Computed values

crystal & space group & system & theory & remark & result & experimental value \\
\hline
CSi5 & P3m1 & cobalt at the silicon position (site 2 of 5), 1 out of 20 & DFT (PBE) & - & substitution energy 0.68 eV & - \\
WRu3 & P6_3/mmc & - & rVV10 & doubtful: it includes the strain energy of another functional's geometry & ΔHf -0.02 eV/atom & - \\
(110) antifluorite sodium selenide surface & - & 4.8 Å thin film & MS2 & doubtful: it includes the strain energy of another functional's geometry & surface formation energy 0.35 J/m² & - \\
HgMg3Zn2S4Se2 & Cm & - & PW91 & - & me* 0.19 m_0 & - \\
TiSeS & - & free-standing 2D crystal & hybrid DFT (HSE06) & - & ionisation energy 6.60 eV & - \\
AlB2-type zirconium diboride & P6/mmm & neutral zirconium monovacancy, 24-atom supercell & DFT (PBEsol) & - & N(E) within ~0.4 eV of EF 0.189 states/eV per atom & - \\
(10-10) wurtzite magnesium telluride surface & - & 4.0 Å thin film & DFT (PBEsol) & - & ionisation energy 5.84 eV & - \\
Nb2CN & Imm2 & neutral N-on-C antisite, 32-atom cell & DFT (r2SCAN) & - & N(E) within ~0.4 eV of EF 0.462 states/eV per atom & - \\
Ga3Al2N5 & Cm & neutral nitrogen monovacancy (site 3 of 5), 30-atom supercell & DFT (r2SCAN) & - & total magnetization of the cell 1 μB; maximum local spin moment 0.109 μB & - \\
AlInGaAs3 & Cc & - & DFT (r2SCAN) & - & ΔHf -0.48 eV/atom & - \\
(100) TiWO5 surface & Pmn2_1 & 5.7 Å thin film & DFT (PBEsol) & - & surface formation energy 0.66 J/m² & - \\
ScSbSe2Te & R3m & neutral Te-on-Se antisite (next to 6 Sb), 30-atom cell, from the pure elements & MACE-MPA-0 (machine-learned potential) & doubtful: it includes the strain energy of another functional's geometry & ΔEf 0.59 eV & - \\
PbSiC2 & P3m1 & aluminum at the silicon position (site 2 of 3), 1 out of 9 & DFT (r2SCAN) & - & a 3.398 angstrom; unit-cell edge length c 17.05 angstrom; average distance from the dopant site to its 4 nearest neighbors 2.094 angstrom; ΔV/V (per-atom volumes) 0.618 % & - \\
MgCd4ZnS6 & Pm & - & DFT-LDA & - & directionally averaged hole effective mass (harmonic mean) 0.368 m_0 & - \\
WMoAl10 & P312 & germanium at the aluminum position (site 5 of 5), 1 out of 40 & DFT (r2SCAN) & - & N(E) within ~0.4 eV of EF 0.197 states/eV per atom & - \\
YGaAlN3 & P2_1 & - & DFT (PBEsol) & - & cell volume per atom 12.7 Å³/atom & - \\
TiSi (titanium monosilicide) & - & (010)-oriented slab, approximately 7 Å thick, with Cu on the outermost Si sites & AM05 & - & N(E) within ~0.2 eV of EF 1.090 states/eV per atom; maximum local spin moment 0.004 μB & - \\
ZrTaSnS6 & - & sheet & DFT (r2SCAN) & - & N(E) within ~0.4 eV of EF 0.254 states/eV per atom & - \\
Lu2Co3Ru3B4 & Cmmm & - & DFT (r2SCAN) & - & cell volume per atom 11.8 Å³/atom & - \\
HfZrGe2O8 & P2 & - & DFT (PBE) & doubtful & directionally averaged hole effective mass (harmonic mean) 3.288 m_0 & - \\
hcp Cu & P63/mmc & (10-10) surface, 13.1 Å film & EAM (force field) & - & surface formation energy 1.25 J/m² & Cu (Fm-3m): mean surface energy 1.65 J/m² (solid-vapour) \\
(11-20) HgCdSTe surface & P3m1 & 8.7 Å thin film & DFT (PBEsol) & - & calculated bandgap 1.05 eV & - \\
Sr4HfZrTi2O12 & I4/mmm & - & DFT-LDA & doubtful: it includes the strain energy of another functional's geometry & ΔHf -3.62 eV/atom & - \\
(10-10) MnPdGe surface & P-62m & 4.0 Å thin film & DFT-LDA & - & average nearest-neighbor distance 2.520 angstrom; slab thickness between the outermost nuclei 2.306 angstrom; shortest interatomic distance 2.452 angstrom & - \\